PET-OMat-S (machine-learned potential) gives In3P2As [Pmm2] an elastic Debye temperature of 270.3 K.

vdW-DF2 gives Zr2Co2Cu (101) [P4/mbm, No. 127] (12.2 Å slab) (remark: doubtful: it includes the strain energy of another functional's geometry) a surface energy of 1.45 J/m².

r²SCAN gives HfGeO4 [P21212] a theoretical band gap of 3.79 eV.

PBEsol predicts that a Pd atom occupying a Cu lattice site in CuGaTi2O6 [R3, No. 146] (1/4 substitution) has a theoretical gap between filled and empty levels of 0.000 eV.